Computed values

Compound	Symmetry	System	Functional	Density of states N(E) averaged over approximately EF ± 0.4 eV [states/eV per atom]
ordered Sn0.4Ge0.6	C2/m, no. 12	In(Ge) (site 2 of 3), sublattice concentration 1/18	GGA-PBEsol	0.151
Ti5In2	C2/m, no. 12	-	vdW-DF3-opt2	1.185